Crystal  Space group  System  Method  Remark  Substitution energy [eV]
rhombohedral Ta2CoAl3  R-3m  titanium substitutional on tantalum (Ti_Ta), 1 in 8  DFT (r2SCAN)  -  0.05
tetragonal Sr2MgAu4Si3  P-4m2  gallium substitutional on silicon (Ga_Si) (4-fold site), 1 in 12  MACE-MPA-0 (machine-learned potential)  -  -0.28
monoclinic TiWNi2Si2  P21/m  copper substitutional on nickel (Cu_Ni) (site 2 of 2), 1 in 8  PET-OMat-S (machine-learned potential)  -  0.97
trigonal In2GaAlAs4  P3m1  germanium substitutional on indium (Ge_In) (site 1 of 2), 1 in 8  hybrid DFT (HSE06)  -  1.31
tetragonal TaIr2Cu  I4/mmm  palladium substitutional on iridium (Pd_Ir), 1 in 16  PET-OMAD-S (machine-learned potential)  -  0.00
orthorhombic CuRhSiS4  Imma  platinum substitutional on rhodium (Pt_Rh), 1 in 4  DFT (r2SCAN)  -  1.43
tetragonal CaPdRuGe2  I-4m2  copper substitutional on palladium (Cu_Pd), 1 in 5  rev-vdW-DF2  doubtful: it includes the strain energy of another functional's geometry  1.21
tetragonal Mg3BN3  P4/mmm  silver substitutional on magnesium (Ag_Mg) (4-fold site), 1 in 24  hybrid DFT (HSE06)  doubtful: it includes the strain energy of another functional's geometry  3.81
stannite Cu2ZnSnS4  -  hafnium substitutional on tin (Hf_Sn), 1 in 4  DFT-PBEsol  -  -2.48
rhombohedral LaCuO3  R-3c  hafnium substitutional on copper (Hf_Cu), 1 in 8  DFT-PBEsol  -  -7.85
rhombohedral Zr3Pt4  R-3  cobalt substitutional on platinum (Co_Pt) (site 1 of 3), 1 in 16  DFT (r2SCAN)  -  1.65
3R-CuAlO2  -  chromium substitutional on aluminum (Cr_Al), 1 in 16  vdW-DF2  doubtful: it includes the strain energy of another functional's geometry  2.35
triclinic SnGe11  P1  antimony substitutional on germanium (Sb_Ge) (site 9 of 11), 1 in 33  SCAN  doubtful: it includes the strain energy of another functional's geometry  0.76
rhombohedral MgHg2ZnS4  R3m  gold substitutional on zinc (Au_Zn), 1 in 4  DFT (LDA)  doubtful: it includes the strain energy of another functional's geometry  2.45
orthorhombic ZnSiN2  -  vanadium substitutional on silicon, 1 in 8  optB88-vdW  doubtful: it includes the strain energy of another functional's geometry  1.36
orthorhombic Ti2NbB4  Immm  tantalum substitutional on niobium (Ta_Nb), 1 in 5  DFT-PBEsol  -  -0.01